Calculated properties

[rev-vdW-DF2//r2SCAN+rVV10] clean (0001) facet of Ru, reaction [C2H5O]* + Hf(MeCp)2Me(OMe) → Me* + [C2H5O]Hf(MeCp)2(OMe) (Hf(MeCp)2Me(OMe) = methoxo(methyl)bis(methylcyclopentadienyl)hafnium) at a full inhibitor layer of ethanol (bound by EtOH → C2H5O* + ½ H2; 5.7 per nm²), less one molecule per cell,, A = 1.57 nm² per cell (remark: not checked against measurements; an unconfirmed saddle): transition-state energy (relative to the separated reactants) = 1.06 eV, activation barrier (from the adsorbed state) = 1.62 eV
[LC-ωPBE-D3(BJ)/SMD//B3LYP-D4] the aqueous cleavage of the Si-O bond of SiF3-OSi(OH)3 (a cluster model of SiO2) by HF2⁻, 3 further explicit waters, etchant at 1 mol/L, an alternative to the lowest path found, associative path (remark: this method missed its lab check): Gibbs energy barrier at 25 °C (largest rise from the reactants or any minimum reached first) = 29.2 kJ/mol
[r2SCAN ΔSCF] a-InGaZnO4 at a low density of 5.24 g/cm³, In atom (with a share of the trapped electrons; neighbours O at 2.12, 2.15 and 2.23 Å; nearest metal Ga at 2.72 Å; 3.9 Å from the defect) at an O vacancy holding one H (charge -1; as H on metal; the missing O was bonded to 2 In and 1 Ga; nearest metals Ga at 1.8 Å, In at 2.2 Å, In at 2.5 Å, Ga at 3.2 Å and In at 3.5 Å) (remark: not checked against measurements; a learned potential made the glass; metals trap two of the electrons, and in HSE06 such forms are almost never as stable as charge +1; includes a lasting rearrangement of the glass; without the cell's charged background, about 0.2 eV higher per unit of positive charge): core-level In 3d binding-energy shift (relative to its element's mean in the defect-free film) = -0.33 eV
[scalar-relativistic r2SCAN] isolated system of one neutral arsenic atom and one neutral tin atom, unrestricted formalism, lowest electronic state obtained: expectation value of S² (1.3 Å apart) = 0.76, expectation value of S² (1.4 Å apart) = 0.76, expectation value of S² (1.5 Å apart) = 0.76, expectation value of S² (1.6 Å apart) = 0.76, expectation value of S² (1.8 Å apart) = 0.76, expectation value of S² (2 Å apart) = 0.76
[RPBE on r2SCAN+rVV10 geometries] Ru single atom on free-standing graphene with a V_C defect whose 3 nearest-neighbour atoms are substituted by N (remark: not checked against measurements): barrier to pass through the sheet from where it lands = 3.12 eV
[r2SCAN ΔSCF on r2SCAN+rVV10 geometries] Mo(110) slab with a p(2×1) array of O adatoms in threefold-coordinated hollows (½ monolayer), C atom (bonded to 3 H and Ga, and to Mo of the surface) of intact adsorbed GaMe3, adsorbed at an areal density of 0.89/nm² (remark: not checked against measurements; at best metastable, as a reacted form is lower): core-level C 1s binding-energy shift (relative to C bonded to 3 H and Ga in gaseous GaMe3, after adding the adsorbate-free surface's work function) = -1.15 eV, initial-state part of the C 1s shift (relative to C bonded to 3 H and Ga in gaseous GaMe3, after adding the adsorbate-free surface's work function) = 1.72 eV, final-state (screening) part of the C 1s shift (relative to C bonded to 3 H and Ga in gaseous GaMe3, after adding the adsorbate-free surface's work function) = -2.87 eV
[r²SCAN] AlN (space group P63mc), wurtzite structure, in shear on (11-22) along [-1-123], other stresses relaxed (remark: on a k-mesh that may miss the band edges): theoretical band gap (at 0% shear strain) = 4.93 eV, theoretical band gap (at 1.4% shear strain) = 4.97 eV, theoretical band gap (at 3.5% shear strain) = 4.95 eV, theoretical band gap (at 7% shear strain) = 4.76 eV, theoretical band gap (at 10.5% shear strain) = 4.56 eV, theoretical band gap (at 14% shear strain) = 4.35 eV
[HSE] Ir_Mo point defect in suspended monolayer 2H-MoTe2 (remark: such values missed their lab check): transition level above valence band (+2/+1) = -0.18 eV, transition level below conduction band (+2/+1) = 1.75 eV, transition level relative to the vacuum level (+2/+1) = -5.39 eV, transition level above valence band (+1/0) = 0.39 eV, transition level below conduction band (+1/0) = 1.17 eV, transition level relative to the vacuum level (+1/0) = -4.82 eV
[RPBE] Al substituting for Sc at the coincidence interface of Al3Sc(111) with Si-terminated 3C-SiC(111), 1 antisite/1.16 nm², 4:13 surface-cell match, twist angle 13.9°, strain in SiC of 4.1% and 4.1% (remark: the same calculation in r2SCAN missed its lab check; an idealized interface, with no sites tried inside the SiC; the conductor would break within itself first): Rice-Wang change in the work of separation per antisite atom (negative if embrittling) (antisite atom on the Al3Sc fracture surface) = 0.36 eV
[r2SCAN+rVV10] antipolar o-Hf0.5Zr0.5O2 (Pbca) with 12.5% Sb cation substitution compensated by 3.12% vacancies on the O sublattice, fully relaxed, single Hf14Zr14Sb4O62 SQS: effective coordination number of O = 3.3, mean bond length of O = 2.138 Å
[RPBE//rev-vdW-DF2] elementary step *Si2H6 → *SiH3SiH2 + *H on Si-terminated C54-TiSi2(111) in the presence of 3.7 preadsorbed N(CH3)2 per nm², in-plane cell area 1.36 nm² (remark: the layer rearranges into a higher form than its reference, and a lower one may exist; the barrier may be far too high, as the top wasn't joined to the reactant; no saddle, as the path falls straight to the products): energy of the proposed path's top above the separately adsorbed products = 1.37 eV, energy of the proposed path's top relative to the gas-phase reactant = 2.00 eV
[r2SCAN+rVV10] polar Pca2₁ ZrO2 with cation-site fractions of 12.5% Y and 6.25% Mo, zero stress, single Zr26Y4Mo2O64 SQS cell, homogeneous polarization switching with polar and spacer layers interchanged: mean travel of the anions relative to the cations = 0.512 Å, effective charge of an anion over its travel = -1.97 e
[G₀W₀@r2SCAN + r2SCAN relaxation energies] α-AlF3, substitutional As impurity at the Al site (remark: an unsure finite-size correction; a charge may not be stable; the host's gap may be too narrow; not converged with the cell's size; not checked against measurements): transition level above valence band (-1/-2) = 10.79 eV
[r²SCAN] NiAl (space group Pm-3m), free-standing 1.21 nm thick (110) film, 6 atomic layers, with 8.6 H atoms/nm² adsorbed in an ordered layer on the top face (remark: not checked against measurements): adsorption energy per H atom (against ½ H2, negative if bound, without zero-point energy) = -0.40 eV
[r2SCAN + transition-state theory with a kT/h prefactor] regular germanium-germanium bond close to the Ge(001)/nitrided GeO2 interface, 1.1 Å into the Ge from interface 2, total charge +1, reaction: Ge-H-Ge → Ge-Ge + H on a nearby anion (remark: one path at one site in one model; not checked against measurements): log10 of the zero-point-corrected forward rate per second (at 125 °C) = -8.7, log10 of the zero-point-corrected forward rate per second (at 400 °C) = 0.4
[HSE] monoclinic (P21/c) ZrO2 with C on 3.12% of the cation sites, stress-free, one quasi-random Zr31CO64 cell (remark: not checked against measurements): mean optical permittivity = 4.43
[HISS] interstitial H near the interface of amorphous SiO2 on amorphous InGaZnO4 (model 2), 5.1 Å into the amorphous InGaZnO4 from interface 2, bonded to 1 O at charge +1, bonded to 1 Ga at charge -1, Fermi level at the VBM of amorphous InGaZnO4, against H2 molecules (remark: one site in one model; not checked against measurements): formation energy (charge +1) = -4.15 eV, formation energy (charge -1) = 4.66 eV
[TASK on r2SCAN geometries] 1.3×10²¹ cm⁻³ B-doped SiC (polytype 4H, P63mc, C-site dopant fraction 2.78%), periodic supercell, dopant charge state q = 0, k site next to 4 Si, undoped r2SCAN cell parameters, site point group 3m, SOC not included (remark: not checked against measurements; another form is close in energy, and other methods may prefer it; its carriers are neither clearly free nor bound): magnetic moment per dopant = 0.65 μB, magnetic moment on B = 0.12 μB, magnetic moment on B's neighbors = 0.07 μB
[r2SCAN+rVV10] In and Lu co-doped wurtzite AlN (8.33% and 8.33% of cation sites, respectively), fully relaxed, single Al40In4Lu4N48 SQS: static permittivity perpendicular to c (at fixed strain) = 8.51, static permittivity along c (at fixed strain) = 10.17
[r2SCAN with a full core hole] amorphous In-Ga-Zn oxide (In:Ga:Zn = 2:1:1), O atom (neighbours In at 2.06 Å (which has 5 O), In at 2.13 Å (6 O), In at 2.15 Å (5 O); 2.97 Å from the defect) at an O vacancy (charge +2; the missing O was bonded to 1 In and 2 Ga; nearest metals In at 2.1 Å, Ga at 2.6 Å, Ga at 2.7 Å, Zn at 3.2 Å and In at 3.3 Å) (remark: such values missed their lab check; a learned potential made the glass): shift of the onset of the O K-edge absorption (relative to the same atom without the defect) = -0.44 eV, shift of the centroid of the O K-edge absorption (relative to the same atom without the defect) = -0.05 eV
[transition-state theory on ωB97M-V//r2SCAN+rVV10] amorphous Al2O3 with 7.2 OH per 100 Å² of surface, reaction CH3S* + H2 → MeSH + H* at a full inhibitor layer of methanethiol (bound by MeSH + OH* → CH3S* + H2O; 4.5 per nm²), 1.11 nm² periodic slab, gas held at 10 Pa (remark: r2SCAN+rVV10 missed its lab check on layers' densities and losses; one patch of a glass that a learned potential made; the slab has a lower form): Arrhenius activation energy of the reaction from the adsorbed state (250 °C) = 1.76 eV, log10 of the rate constant of the reaction from the adsorbed state in s⁻¹ (250 °C) = -6.6, log10 of the reverse rate constant in s⁻¹ (250 °C) = 1.5, Arrhenius activation energy of desorption of the gaseous product (250 °C) = 0.51 eV, log10 of the rate constant of desorption of the gaseous product in s⁻¹ (250 °C) = 10.9, log10 of the reaction probability per collision (250 °C) = -19.2
[HSE06 ΔSCF on r2SCAN+rVV10 geometries] α-cristobalite SiO2(101) with 2.4 OSiMe3 and 2.4 OH per nm², C atom (in C5H10O2; bonded to 3 H and C; one of 3 alike) of reacted tBuCOOH (turned into C6H13O2 (with CH3 from the slab, on Si)), coverage 0.61 per nm² (remark: not checked against measurements; one of several forms of this termination; other products may be lower): core-level C 1s binding-energy shift (relative to C bonded to 3 H and C in gaseous tBuCOOH) = -0.85 eV
[r2SCAN-D4//ωB97X-D3(BJ)] gas-phase bond fission of TiFCl3 yielding TiCl3 + F (remark: not checked against measurements): bond dissociation energy at 0 K = 5.77 eV
[transition-state theory on r2SCAN-D4//PBE0-D3(BJ)] gas-phase reaction La(Me-amd)3 + H2O → La(OH)(Me-amd)2 + HMe-amd, Me-amd: N,N'-dimethylacetamidinato (remark: not checked against measurements; the saddle lies below the separated products; the reactants first form a complex; the barrier from the reactants' complex may be much higher): log10 of the rate per molecule in s⁻¹ under 100 Pa of the co-reactant (300 °C) = 6.8, log10 of the rate per molecule in s⁻¹ under 100 Pa of the co-reactant (400 °C) = 5.9
[RPBE//r2SCAN+rVV10] fluorinated wurtzite ZnO (10-10) surface with an F coverage of 11.9 nm⁻², reaction ZnCl* + F* → Zn vacancy + ZnFCl(g) at a top Zn atom (originally bonded to 4 F and 1 O), surface area of 1.34 nm² per cell (remark: not checked against measurements; the surface is metastable, as it has a lower form): desorption energy of the etch product = 1.15 eV
[r2SCAN+rVV10] free-standing pristine monolayer 1H-WS2, in a periodic sheet of 81 atoms: theoretical gap between the filled and empty levels at Γ = 1.95 eV
[HISS] N_O defect in a-In-Ga-Zn-O with a cation ratio of In:Ga:Zn = 1:4:1, on a host O site, original nearest neighbours Ga (1.81 Å), Ga (1.87 Å) and Zn (1.94 Å) (remark: a learned potential made the glass; not checked against measurements, and a related check on crystals missed; one site in one model): transition level below conduction band (+1/-1) = 1.56 eV, transition level above valence band (+1/-1) = 2.43 eV
[LAK on r2SCAN+rVV10 geometries] 2H-MoSe2:Nb (P63/mmc, 12.5% Mo-site substitution, [Nb] = 2.0×10²¹ cm⁻³), layered bulk, neutral dopants in a periodic supercell, undoped r2SCAN+rVV10 lattice parameters, without SOC (remark: not checked against measurements): share of the conduction band edge on Nb = 2.1 %, spin splitting of the conduction band edge (minority minus majority) = 0.021 eV
[r²SCAN] HfO2:Si (Pca2₁, Si on 6.25% of cation sites), (001) film biaxially strained by 0%, one Hf30Si2O64 SQS, P reversal in 32 f.u., lowest path found, path unconstrained (remark: not checked against measurements; the path passes a structure below both polar states): switching barrier = 6.9 meV per formula unit
[r2SCAN+rVV10] pseudomorphic Fe on bare ZrN(100) (remark: this method missed its lab check on wetting): energy per atom to add monolayer 1 from the unstrained bulk metal (negative if it wets) = 1.25 eV, energy per atom to add monolayer 2 from the unstrained bulk metal = -0.40 eV, energy per atom to add monolayer 3 from the unstrained bulk metal = 0.28 eV, change in surface energy from the first monolayer, against the bulk metal = 1.91 J/m², binding energy per atom of the first monolayer against free atoms (positive if bound) = 3.64 eV
[r2SCAN + Landauer transport] fcc copper(111) electrodes sandwiching roughly 5 Å of melt-quenched TiN, mean of 3 small samples, listed from the bottom up, close-packed rows parallel, the two leads aligned (remark: this method missed its lab check on sharp joins of pure metals; a learned potential made the glass; the film has reacted with the leads): specific resistance = 2.44 fΩ m²
[r²SCAN] monoclinic HfO2 (space group P2_1/c), substitutional Ir impurity at the Hf site, charge -1, atom: Hf with 7 O at 2.04 to 2.28 Å, 3.6 Å from the defect: Bader charge of Hf (ground state) = 2.64 e, change in the Bader charge of Hf (from the perfect crystal) = -0.01 e